Compound & Space group & System & Theory & Result \\
\hline
Ca$_{3}$ErGa$_{2}$ & Pmc2$_{1}$ & - & GGA-PBEsol & mean linear thermal expansion at 300 K in the full quasi-harmonic approximation by PBEsol 17.3 10⁻⁶/K; share of the positive part of the expansion at 300 K that modes with a negative Grüneisen parameter cancel, by PBEsol 0.0 % \\
LiInI & I4/mmm & - & r²SCAN+rVV10 & least plasma energy over polarisations 0.00 eV; share of sunlight that a flat surface absorbs 37 %; plasmonic quality −ε1/ε2 at 633 nm 0.08; reflectance at 633 nm 62 %; contrast of the reflectance between polarisations at 633 nm 23 points; transmittance of daylight through a film 10 nm thick 56 % \\
Cs2RbK(O2)2 & P-6m2 & - & r²SCAN & energy of formation -1.10 eV per atom \\
Ba$_{4}$GeTe$_{2}$ & I-42d & start: r²SCAN & G0W0@r²SCAN & least direct gap by G0W0 from r2SCAN 1.19 eV; excess of the least direct gap over the band gap by G0W0 from r2SCAN 0.00 eV \\